DFT results

| Crystal | Symmetry | System | Theory | Remark | Result |
|---|---|---|---|---|---|
| the reactant complex of the gas-phase oxidative addition CoCl2 + HCl → CoHCl3 | - | quartet | ωB97M-V//ωB97X-D3(BJ) | not checked against measurements | H_rel (298 K, separated reactants as zero) -32.8 kJ/mol |
| β-Si3N4(0001) with 6.0 OH and 6.0 NH per nm² | - | ordered monolayer of the silanetriol C8H20O3Si (O-H* + R-Si(OH)3 → O-Si(OH)2R* + H2O, R = octyl), 2 molecules per nm², 1 per cell | BEEF-vdW on rev-vdW-DF2 geometries | not checked against measurements; the silanes aren't cross-linked | monolayer formation energy per molecule from the uncoated substrate and the vapor (negative values favorable) -1.04 eV |
| gaseous PtOCl2 | - | name: dichlorooxoplatinum | PBE0-D3(BJ)//ωB97X-D3(BJ) | the singlet is spin-contaminated, so the true gap may differ much; a ground state's spin is unsure | E_el(S = 0) − E_el(S = 1) 0.09 eV |
| initially clean TiN(100) with 2.8 Cl atoms added per nm² | - | recoil ejection of Cl from the surface, momentum imparted along the outward normal to the topmost atom, Cl, held to the surface by 1 Cl-Ti bond, 0.71 nm² surface cell at 0 K | DFT-r2SCAN | not checked against measurements | rigid dissociation energy for loss of neutral Cl (no atoms relaxed) 4.34 eV |
| isolated neutral Si–Ag diatomic system | - | energies in the center-of-mass system, collision at zero impact parameter, lowest state found | scalar-relativistic MP2 | not checked against measurements; less sure, as one determinant describes the pair poorly | r_min at 300 eV 0.779 Å |
| a free-standing (110) film of 2 cation layers cut from rutile (P42/mnm) GeO2 | - | bare | one-shot HSE06 on r2SCAN+rVV10 orbitals and geometries | not checked against measurements; the k-mesh can miss a band edge | electron affinity E_vac − E_C (bulk E_C, avg. of both faces) 5.46 eV |
| IrAl | Pm-3m | free-standing 1.06 nm thick (110) film, 5 atomic layers, with 7.9 O atoms/nm² adsorbed in an ordered layer on the top face | RPBE on rescaled r2SCAN geometries | - | density of states at the Fermi energy per conductor atom 0.295 states/(eV atom) |
| Al5Mo | R-3c | Al self-interstitial | PBEsol + transition-state theory with r2SCAN vibrations | the same calculation in r2SCAN missed its lab check on diffusion in compounds; a lower path may exist | base-10 logarithm of the c-axis defect diffusivity in cm²/s at 300 °C -5.0 |
| α-quartz SiO2 | P3221 | As on Si's site next to interstitial O, charge -1 | DFT-r2SCAN | such values missed their lab check; the frozen core may make Si's shifts 10 to 20% too large | initial-state Si 2p BE shift vs. pristine bulk (one atom, 2.1 Å from defect center) -1.25 eV; initial-state Si 2p BE shift vs. pristine bulk (one atom, 2.8 Å from defect center) -0.70 eV; initial-state ΔE_B(Si 2p), defective minus perfect crystal, for a single atom 3.9 Å from the defect centre (lower signed value of 2 site types there) -1.29 eV; initial-state Si 2p core-level binding energy shift relative to the pristine crystal for an atom 3.9 Å from the defect center (higher value of 2 inequivalent site types at that distance) -0.78 eV |
| gas-phase reaction HfBr3 → HfBr2 + Br | - | - | a collision-limit estimate on r2SCAN-D4//PBE0-D3(BJ) | not checked against measurements | common logarithm of an upper bound on the high-pressure-limit rate constant in s⁻¹ at 200 °C -34.2; common logarithm of an upper bound on the high-pressure-limit rate constant in s⁻¹ at 300 °C -25.4; common logarithm of an upper bound on the high-pressure-limit rate constant in s⁻¹ at 400 °C -19.2 |
| PtAl | P2_13 | free-standing wire, 0.87 nm across and running along [100],, 20-atom Al10Pt10 repeat unit, axial transport at 300 K | PBEsol + non-self-consistent spin-orbit coupling on rescaled r2SCAN geometries | not checked against measurements | Sharvin conductance at a Fermi-level offset of -0.2 eV 2.52 G₀; Sharvin conductance at a Fermi-level offset of -0.1 eV 2.98 G₀; Sharvin conductance at a Fermi-level offset of +0.1 eV 2.56 G₀; Sharvin conductance at a Fermi-level offset of +0.2 eV 2.23 G₀ |
| gaseous CFBr2⁺ | - | singlet, cation of: dibromofluoromethyl radical | ωB97X-D3(BJ) | - | ω_1 (harmonic, 6 modes in ascending order) 208 cm^-1; ω_2 (harmonic, 6 modes in ascending order) 369 cm^-1; ω_3 (harmonic, 6 modes in ascending order) 497 cm^-1; ω_4 (harmonic, 6 modes in ascending order) 534 cm^-1; ω_5 (harmonic, 6 modes in ascending order) 1037 cm^-1; ω_6 (harmonic, 6 modes in ascending order) 1379 cm^-1 |